- cubic Al₄Sb₃As (No. 215), bromine-on-antimony substitution, an ordered alloy: r2SCAN+rVV10 nearest-neighbour Br–Al distance, charge state 0 2.49 Å, off-center displacement of Br (charge state 0) 0.97 Å